Computed values

N-terminated rock-salt TaN(111)/fcc Cu(111) interface, stacking from bottom to top, 9:13 coincidence cell, strain ≤ 1.2%, close-packed rows rotated by 14° from one crystal to the next / DFT (r2SCAN) (remark: an idealized interface) / net charge per unit area of the bottom TaN from Bader analysis -3.6 e/nm² / net Bader charge per unit area of the upper Cu 3.6 e/nm²
Ta-terminated rock-salt TaN(111) / bcc Mo(110) junction, stacking from bottom to top, 5:6 coincidence cell, strain ≤ 0.7%, close-packed rows rotated by 19° from one crystal to the next / DFT (r2SCAN) (remark: an idealized interface) / net charge per unit area of the bottom TaN from Bader analysis 1.9 e/nm² / net Bader charge per unit area of the upper Mo -1.9 e/nm²